{"formula": "gas-phase ligand exchange RhCp(CO)2 + AlCl3 → RhCl(CO)2 + AlCpCl2", "xc": "PBE0-D3(BJ)//ωB97X-D3(BJ)", "remark": "not checked against measurements", "transition-state enthalpy at 298 K (relative to the separated reactants, singlet path, step 1 of 2) [kJ/mol]": 9.5}
{"formula": "Si", "case": "Rh at a substitutional site, charge 0, spin 1/2, about C3v symmetry, nucleus: Rh with 4 Si at 2.30 to 2.34 Å, part of the defect, 2.34 Å from the atom with the most spin", "xc": "DD-PBE0 on HSE06 geometries", "remark": "transition-metal guests' couplings missed their lab check; sensitive to the k-mesh; the orbital term is left out, and may be large", "isotropic ¹⁰³Rh hyperfine coupling a [MHz]": -0.83, "axial ¹⁰³Rh hyperfine coupling b (A∥ = a + 2b) [MHz]": -16.2}
{"formula": "O vacancy at the 180° domain wall on (010) in polar orthorhombic (Pca2₁) HfO2", "case": "with the tetragonal pattern reversed and the polar layers in register, which is locally Pbca, charge 0, defect at (0.25, 0.75, 0.25) of the non-polar parent's cell, 3-fold O site, one defect per 106 Å² of wall, wall moving with oxygen crossing the cation plane", "xc": "LDA on r2SCAN+rVV10 geometries", "remark": "not checked against measurements", "barrier for the wall to step through the defect (easier direction) [eV]": 1.293, "barrier for the wall to step through the defect (harder direction) [eV]": 1.355, "highest overall climb for the wall to pass the defect (easier direction) [eV]": 1.576, "highest overall climb for the wall to pass the defect (harder direction) [eV]": 1.591, "barrier for the same area of wall without the defect [eV]": 1.542}
{"formula": "BuPO3H2 adsorbed on bare Co(0001)", "case": "coverage 0.68 per nm², intact", "xc": "rev-vdW-DF2", "remark": "the same calculation in r2SCAN+rVV10 missed its lab check", "adsorption energy (negative if bound) [eV]": -1.27}
{"formula": "elementary step MoO(OH)Cl2* + H* → MoOCl2* + H2O* on Mo(110)", "xc": "rev-vdW-DF2", "remark": "this method missed its lab check; the saddle is only one stage's, and another may be higher; DFT didn't follow the whole path; further bonds break past the saddle", "activation barrier from the separately adsorbed reactants [eV]": 1.47}
{"formula": "EtSH adsorbed on bare α-quartz SiO2(0001), closed by siloxane bridges", "case": "coverage 0.70 per nm², intact", "xc": "r2SCAN+rVV10", "remark": "not checked against measurements", "adsorption energy (negative if bound) [eV]": -0.30}
{"formula": "β-Si3N4(0001) slab terminated by 6.0 NH2 and 6.0 NH per square nanometer of surface", "case": "Cl atom (in Cl2H2NSi; bonded to Si; one of 2 alike) of the adsorbed product of the step N-SiCl3* + NH3 → N-SiCl2(NH2)* + HCl (earlier: SiCl4 binds at N-H and loses Cl as HCl), coverage 0.67 per nm²", "xc": "HSE06 ΔSCF on r2SCAN+rVV10 geometries", "remark": "its lab check passed, but had no case like this; the product may have lower forms", "core-level Cl 2p3/2 binding energy (from the vacuum level of the adsorbate-free surface, calibrated to one measured line) [eV]": 203.85}
{"formula": "GaN", "case": "complex of the Ga vacancy and O incorporated on the N sublattice, charge -1, spin 1/2, about C1 symmetry, nucleus: Ga with 4 N at 1.92 to 1.96 Å, 1.92 Å from the atom with the most spin", "xc": "PBEsol on HSE06 geometries", "remark": "the isotropic part lacks core polarization", "isotropic ⁶⁹Ga hyperfine coupling a [MHz]": -76.3, "axial ⁶⁹Ga hyperfine coupling b (A∥ = a + 2b) [MHz]": 1.31}
{"formula": "CH3CHCH2(ads) → CH2CHCH2(ads) + H(ads) on CoAl(110) with mixed Al/Co termination", "xc": "RPBE//rev-vdW-DF2", "activation barrier from the adsorbed reactant [eV]": 0.62, "energy of the transition state relative to the gas-phase reactant [eV]": 0.18}
{"formula": "amorphous InGaZnO4 surface with OH at an areal density of 6.9 nm⁻²", "case": "surface O atom (bonded to H and 2 Zn, and to Mg of the adsorbate; 0.3 Å below the adsorbate-free surface's top heavy atom; one of 2 alike) beside intact adsorbed MgCp2, coverage 0.86 per nm²", "xc": "r2SCAN on r2SCAN+rVV10 geometries", "remark": "one small patch, and a learned potential made the glass; the surface is metastable, as it has a lower form; partly dissociated, with a bond stretched by over 18%; a bond of the surface opens", "Bader charge of O (ground state) [e]": -1.33, "Bader charge of O (with the core hole, counting its charge) [e]": -1.03, "range of the initial-state O 1s shifts over the like atoms (highest less lowest) [eV]": 0.27}
{"formula": "interstitially dissolved O in the subsurface region of IrAl(110) terminated by Al and Ir", "case": "2.0 O atoms/nm², most stable site 2.15 to 4.3 Å deep", "xc": "r2SCAN+rVV10 on rescaled rev-vdW-DF2 geometries", "remark": "the same calculation in rev-vdW-DF2 missed its lab check on pure metals; a whole plane shifted sideways, so it may depend on the slab's size", "absorption energy (O taken from gaseous H2O minus H2, negative if exothermic) [eV]": 3.55, "energy relative to O on the surface [eV]": 3.96}
{"formula": "lone vanadium (V) atom on free-standing monolayer h-BN with a six-atom vacancy cluster forming one ring", "case": "where it lands, in a periodic sheet of 66 atoms", "xc": "HSE06+rVV10 on r2SCAN+rVV10 geometries", "highest filled level relative to the vacuum (on the atom's side) [eV]": -5.69, "lowest empty level relative to the vacuum (on the atom's side) [eV]": -3.51}
{"formula": "reaction Ti(CH3CH(CH3)O)2(NH)* → Ti(CH3CH(CH3)O)(NH)* + CH3CH(CH3)O* on N/Ti-terminated TiN(100)", "xc": "RPBE//rev-vdW-DF2", "remark": "this method puts whole depositions too far uphill", "reaction energy (each species adsorbed separately) [eV]": 0.93}
{"formula": "gas-phase dissociative ionization e⁻ + SnH3(NEt2) → SnH3⁺ + NEt2 + 2 e⁻", "xc": "r2SCAN-D4//ωB97X-D3(BJ)", "remark": "not checked against measurements", "thermochemical threshold energy at 0 K [eV]": 9.97}
{"formula": "a-Al2O3 slab with 7.2 surface OH per nm²", "case": "reaction [C6H6N]* + WCl5 → Cl* + [C6H6N]WCl4 at a full inhibitor layer of aniline (bound by aniline + OH* → C6H6N* + H2O; 4.5 per nm²), 1.11 nm² cell, gas at 10 Pa", "xc": "transition-state theory on r2SCAN+rVV10", "remark": "not checked against measurements; one patch of a glass that a learned potential made; the slab has a lower form; the top may be a constrained point on the way into the layer; with estimated vibrations", "log10 of the net rate per site in s⁻¹, ignoring competing reactions (250 °C)": -20.9, "log10 of the net rate per site in s⁻¹, ignoring competing reactions (400 °C)": -16.5, "log10 of the net rate per site in s⁻¹, ignoring competing reactions (550 °C)": -13.7}
{"formula": "InP", "sg": "F-43m, no. 216", "case": "under a constant hydrostatic pressure of 4 GPa, in tension along [111], other stresses relaxed, stress and strain counted from the hydrostatic state", "xc": "RPBE", "true tensile stress (at 1% tensile strain) [GPa]": 1.06, "true tensile stress (at 2.5% tensile strain) [GPa]": 2.65, "true tensile stress (at 5% tensile strain) [GPa]": 5.25, "true tensile stress (at 7.5% tensile strain) [GPa]": 7.73, "true tensile stress (at 10% tensile strain) [GPa]": 9.95, "true tensile stress (at 12.5% tensile strain) [GPa]": 11.8}
{"formula": "the aqueous equilibrium [Pd(H2O)4]²⁺ + C5H7O2⁻ ⇌ [Pd(C5H7O2)(H2O)2]⁺ + 2 H2O", "case": "ligand, in any protonation state: acetylacetonate", "xc": "PBE0-D3(BJ)/SMD//B3LYP-D4 with no outer waters", "remark": "the same calculation in ωB97M-V/SMD missed its lab check; the method's mean absolute error on like measurements is 8.8 log units; a structure keeps a stray imaginary mode", "log10 of the binding constant at 25 °C": 29.0}
{"formula": "5-layer stack of WSe2 in AbA BcB CaC AbA BaB stacking", "case": "sites lettered from the bottom, anions in capitals", "xc": "HSE06 on r2SCAN+rVV10 geometries", "remark": "not checked against measurements", "conduction band minimum relative to the vacuum above (at 0.53 of the way from Γ to K) [eV]": -3.656, "share of the conduction band minimum on layer 1 from the bottom [%]": 22, "share of the conduction band minimum on layer 2 from the bottom [%]": 36, "share of the conduction band minimum on layer 3 from the bottom [%]": 26, "share of the conduction band minimum on layer 4 from the bottom [%]": 12, "share of the conduction band minimum on layer 5 from the bottom [%]": 4}
{"formula": "H-terminated Si(001)-(2×1) except at the reaction site", "case": "reaction SbH3(g) → SbH2* + H* (dissociative adsorption; SbH2 goes to the Ge atom and H to the Si atom) at the two atoms of one dimer (bare Si and bare Ge), 2.36 nm² cell", "xc": "ωB97M-V//r2SCAN+rVV10", "remark": "not checked against measurements", "adsorption energy before reaction (negative if bound) [eV]": -0.91, "reaction energy (from the separated reactants to the product) [eV]": -2.65}
{"formula": "extra Mg atom in OSG (SiCOH) in which one quarter of the bridges are CH2", "case": "charge 0, mean over cells", "xc": "r2SCAN+rVV10 on r2SCAN geometries", "remark": "not checked against measurements; the glass is a bond-switching model; charge or spin leaves the guest in some cells; a lower path may be missing", "barrier to migrate 10 Å from its lowest site [eV]": 2.35}
{"formula": "F-decorated O vacancy near the interface of amorphous HfO2 on amorphous InGaZn4O7", "case": "0.2 Å into the amorphous HfO2 from interface 1", "xc": "r2SCAN", "remark": "one site in one model; the defect moves or rebonds away from this site; a lower structure may be missing; not checked against measurements", "passivation reaction energy (negative if exothermic) exchanging atoms with F2 molecules (Fermi level at mid-gap of amorphous InGaZn4O7) [eV]": -1.73, "passivation reaction energy (negative if exothermic) from HF, releasing 1/2 H2 (Fermi level at mid-gap of amorphous InGaZn4O7) [eV]": 1.09}
{"formula": "gas-phase dissociation BMe(NH2)2⁺ → B(NH2)2 + CH3⁺", "xc": "ωB97M-V//ωB97X-D3(BJ)", "remark": "not checked against measurements", "dissociation energy at 0 K [eV]": 5.18}
{"formula": "zinc blende AlN with In on 8.33% of the cation sites", "case": "stress-free, one quasi-random Al44In4N48 cell", "xc": "r2SCAN+rVV10", "remark": "not checked against measurements", "lattice constant a [Å]": 4.415}
{"formula": "gas-phase dissociative ionization e⁻ + HfMe(OMe) → HfMe⁺ + OCH3 + 2 e⁻", "xc": "B2GP-PLYP-D3(BJ)//ωB97X-D3(BJ)", "remark": "not checked against measurements", "thermochemical threshold energy at 0 K [eV]": 11.66}
{"formula": "gaseous ZrMeF", "case": "name: fluoro(methyl)zirconium", "xc": "PBE0-D3(BJ)//ωB97X-D3(BJ)", "remark": "not checked against measurements; a ground state's spin is unsure", "vertical ionization energy [eV]": 6.87, "adiabatic ionization energy [eV]": 6.66, "vertical electron affinity [eV]": 0.69, "adiabatic electron affinity [eV]": 0.73}
{"formula": "one Cs atom on a free-standing octahedral (1T) PtS2 monolayer missing one S atom from its upper face", "case": "where it lands from above, in a periodic sheet of 47 atoms", "xc": "r2SCAN+rVV10", "highest filled level relative to the vacuum (on the atom's side) [eV]": -4.40, "lowest empty level relative to the vacuum (on the atom's side) [eV]": -3.96}
{"formula": "dissociation of adsorbed Co(CO)3(NO) into adsorbed Co(CO)3 and NO on the Si-terminated CoSi2(111) surface precovered with 16.1 silicon atoms per nm²", "case": "1.12 nm² cell", "xc": "harmonic transition-state theory on optB88-vdW//rev-vdW-DF2", "remark": "the same calculation in rev-vdW-DF2 missed its lab check on clean surfaces' barriers", "log10 of the forward rate constant in s⁻¹ (200 °C)": 2.8, "log10 of the forward rate constant in s⁻¹ (300 °C)": 4.7, "log10 of the forward rate constant in s⁻¹ (400 °C)": 5.9, "log10 of the backward rate constant in s⁻¹ (300 °C, per site at unit coverages)": 8.9, "log10 of the reaction probability per collision from the gas (300 °C)": -6.0}
{"formula": "gaseous GaCl(NH2)2", "case": "name: diamidochlorogallium", "xc": "ωB97X-D3(BJ)", "Hirshfeld charge on the Ga atom [e]": 0.55, "Hirshfeld charge on the Cl atom [e]": -0.24, "Hirshfeld charge on each amido ligand [e]": -0.16}
{"formula": "Cu", "sg": "Fm-3m, no. 225", "case": "brittle cleavage on a (111) plane containing an interstitial hydrogen layer, 4.52 H per nm² or 1 per 4 primitive cells of the plane, neutral cell, cut between atomic planes 2.06 Å apart", "xc": "r2SCAN", "remark": "not checked against measurements", "change in the rigid work of separation per H atom (from the pure crystal's) [eV]": -0.68, "peak traction (in rigid separation) [GPa]": 19.7, "relative change in the peak traction (from the pure crystal's) [%]": -11.6}
{"formula": "single Mo impurity in hydrogenated a-SiC with 42% H", "case": "mean over cells' lowest sites", "xc": "DD-PBE0 on r2SCAN geometries", "remark": "not checked against measurements; the glass is a bond-switching model", "transition level above valence band (+2/+1) [eV]": 0.66, "transition level above valence band (+1/0) [eV]": 1.53}
{"formula": "amorphous MoO3 with 4.1 OH per nm² (a model of molybdenum's native oxide)", "case": "reaction O-H* + MoO2Cl2 → O-MoO2Cl* + HCl at a full inhibitor layer of butanethiol (bound by BuSH + OH* → C4H9S* + H2O; 4.1 per nm²), less one molecule per cell,, 1.46 nm² cell", "xc": "r2SCAN+rVV10", "remark": "one patch of a glass that a learned potential made", "Bader charge of the reacting H atom at the transition state [e]": 0.39, "Bader charge of the reacting Mo atom at the transition state [e]": 2.50, "Bader charge of the reacting Cl atom at the transition state [e]": -0.36}
{"formula": "ZrPtAl", "sg": "P-62c, no. 190", "case": "r2SCAN structure", "xc": "PBEsol + Boltzmann transport with a constant mean free path", "remark": "not checked against measurements", "transverse orbital magnetoresistance Δρ/ρ (averaged over three axes, with field times mean free path at 100 T nm) [%]": 2.2, "transverse orbital magnetoresistance Δρ/ρ (averaged over three axes, with field times mean free path at 1000 T nm) [%]": 72, "longitudinal orbital magnetoresistance Δρ/ρ (averaged over three axes, with field times mean free path at 100 T nm) [%]": 1.1, "longitudinal orbital magnetoresistance Δρ/ρ (averaged over three axes, with field times mean free path at 1000 T nm) [%]": 24}